Calculated properties

- CaRh4Sn3Sr2 (P-4m2, tetragonal): r2SCAN meta-GGA 400–700 nm absorption cross section per volume of a sphere in water in the small-particle limit 21 μm²/μm³, 700–1350 nm absorption cross section per volume of a sphere in water in the small-particle limit 6.6 μm²/μm³
- Ca2Ni3Pt (R-3m): r2SCAN meta-GGA modulus of rigidity (G) 50.5 GPa, Young's modulus of elasticity 132 GPa, Poisson's ratio ν 0.31, ρ 7.84 g/cc, inverse volume compressibility 113 GPa, universal anisotropy index A^U 0.17
- PtC10N2H10Cl4 (C2/m, monoclinic): r²SCAN+rVV10 magnitude of the Cl quadrupole coupling constant 37.0 MHz, highest pure quadrupole resonance frequency of chlorine 18.5 MHz
- TiCoPdSn (I-4m2): r2SCAN meta-GGA wavelength of the reflectance dip 500 nm, reflectance at the dip 47 %
- AgTiZn4 (P6/mmm, hexagonal): r2SCAN meta-GGA modulus of rigidity (G) 48.9 GPa, Young's modulus of elasticity 126 GPa, Poisson's ratio ν 0.29, ρ 7.63 g/cc, inverse volume compressibility 101 GPa, universal anisotropy index A^U 0.69
- Cu2Sc7Te2 (Imm2, orthorhombic): r2SCAN meta-GGA net magnetization 0.18 μB per atom
- HgVSbCl6 (P312): r²SCAN+U+rVV10 cell volume per atom 33.3 A^3/atom
- FeIn2O8Pu (Cmmm, orthorhombic): r²SCAN+U energy offset ΔE to the next same-spin valence band 0.13 eV
- GaLa5Te8 (I-4, tetragonal): r²SCAN+rVV10 energy separation between the two highest valence bands 0.39 eV
- Sr3RhN3 (P63/m): r2SCAN meta-GGA d ln M/d ln V 0.81, inverse volume compressibility 70.5 GPa
- B2MgO6Pt (R-3, rhombohedral): r2SCAN meta-GGA average Bader charge of Mg 1.78 e, average Bader charge of Pt 1.73 e, average Bader charge of B 2.42 e, average Bader charge of O -1.39 e
- Ba2CuIr3Sb4 (P-4m2, tetragonal): r2SCAN meta-GGA ρ 9.98 g/cc
- B3CrW3 (Cmcm, orthorhombic): r2SCAN meta-GGA unscreened free-electron (Drude) plasma energy 4.37 eV, lowest principal unscreened plasma frequency 4.31 eV, Q_LSP (−ε′/ε″) at 633 nm 0.31, percentage of solar radiation absorbed by an opaque slab 36 %, visible light transmittance of a 10 nm film 24 %, hyperbolic bandwidth 0.00 eV
- Pt9SbZn2 (P4/mmm, tetragonal): r2SCAN meta-GGA zz component of the Zn electric-field-gradient tensor in its principal axis system -0.15 ×10²¹ V/m², η_Q(Zn) 0.00, magnitude of the Zn quadrupole coupling constant 0.440 MHz, highest pure quadrupole resonance frequency of zinc 0.132 MHz, zz component of the Sb electric-field-gradient tensor in its principal axis system 6.68 ×10²¹ V/m², η_Q(Sb) 0.00
- FeHfMnZr (F-43m, cubic): r²SCAN + spin-orbit coupling m_L(Hf) with spins along the a direction -0.038 Bohr magnetons, m_L(Zr) with spins along the a direction -0.034 Bohr magnetons, m_L(Mn) with spins along the a direction -0.030 Bohr magnetons, m_L(Fe) with spins along the a direction 0.059 Bohr magnetons
- MnZn5 (Cm, monoclinic): r2SCAN meta-GGA net magnetization 0.00 μB per atom
- GaNb2Zr (Cmcm, orthorhombic): r2SCAN meta-GGA magnitude of the Ga quadrupole coupling constant 21.1 MHz, highest pure quadrupole resonance frequency of gallium 10.7 MHz
- Ga2Ge2Sc5 (Cmce, orthorhombic): r2SCAN meta-GGA zz component of the Ga electric-field-gradient tensor in its principal axis system 3.44 ×10²¹ V/m², η_Q(Ga) 0.56, magnitude of the Ga quadrupole coupling constant 14.2 MHz, highest pure quadrupole resonance frequency of gallium 7.48 MHz, zz component of the Ge electric-field-gradient tensor in its principal axis system 7.17 ×10²¹ V/m², η_Q(Ge) 0.27
- LaInO3 (P21/m): r2SCAN meta-GGA average atomic basin volume of lanthanum from Bader analysis 19.0 Å^3, average atomic basin volume of indium from Bader analysis 14.9 Å^3, average atomic basin volume of oxygen from Bader analysis 15.9 Å^3
- BCu3O5 (P21/c, monoclinic): r2SCAN meta-GGA electron effective mass m_e* along the b direction 4.1 m0, conduction-band effective mass at 13° from the normal to the (001) plane 8.5 m0, electron effective mass at 13° from the a axis 15 m0
- BaInIrZn2 (P4/mmm, tetragonal): r2SCAN meta-GGA In 5s electron count per atom (filled states) 1.5, centre of gravity of the occupied In 5s states with respect to the Fermi energy -5.84 eV, In 5p electron count per atom (filled states) 2.7, centre of gravity of the occupied In 5p states with respect to the Fermi energy -2.57 eV
- PdC10N2H10I2 (C2/m, monoclinic): r²SCAN+rVV10 CBM effective mass 0.94 m0
- Cu3H2Mo2O10 (P-1, triclinic): r2SCAN meta-GGA elastic tensor component C24 -2.3 GPa, elastic tensor component C25 -7.8 GPa, elastic tensor component C26 -2.7 GPa, elastic tensor component C34 2.0 GPa, elastic tensor component C35 -6.2 GPa, elastic tensor component C36 -2.1 GPa
- BaGePt2 (Pmmn, orthorhombic): r2SCAN meta-GGA zz component of the Ba electric-field-gradient tensor in its principal axis system -16.2 ×10²¹ V/m², η_Q(Ba) 0.15, magnitude of the Ba quadrupole coupling constant 92.5 MHz, highest pure quadrupole resonance frequency of barium 46.5 MHz, zz component of the Ge electric-field-gradient tensor in its principal axis system 4.80 ×10²¹ V/m², η_Q(Ge) 0.03
- Al2FeHf2Ir2Mn (P-4m2, tetragonal): r2SCAN meta-GGA μ_0M 0.21 T, Fermi-level spin polarization 11 %
- Be2Cl8CsY (R-3, rhombohedral): HSE06 hybrid DFT calculated E_gap 5.38 eV
- Cd2(C4O4)(OH)2 (Pbca, orthorhombic): r²SCAN+rVV10 inverse volume compressibility 55.4 GPa
- Ca4Ta6O19 (I23): r2SCAN meta-GGA zz component of the Ca electric-field-gradient tensor in its principal axis system -2.70 ×10²¹ V/m², η_Q(Ca) 0.00, magnitude of the Ca quadrupole coupling constant 2.66 MHz, highest pure quadrupole resonance frequency of calcium 0.570 MHz, zz component of the Ta electric-field-gradient tensor in its principal axis system -20.5 ×10²¹ V/m², η_Q(Ta) 0.90
- W3Si4 (I4/mmm): r2SCAN meta-GGA 400–700 nm absorption cross section per volume of a sphere in water in the small-particle limit 8.6 μm²/μm³, 700–1350 nm absorption cross section per volume of a sphere in water in the small-particle limit 3.3 μm²/μm³
- HgI6MgTl2 (R3, rhombohedral): r²SCAN+rVV10 average Bader charge of Tl 0.62 e, average Bader charge of Mg 1.67 e, average Bader charge of Hg 0.45 e, average Bader charge of I -0.56 e
- Rb2Se6UZr2 (C2/m, monoclinic): r²SCAN+rVV10 μ_U 2.42 Bohr magnetons, μ_Zr 0.28 Bohr magnetons
- RaSrTe2 (R-3m, rhombohedral): r²SCAN+rVV10 CBM effective mass 0.38 m0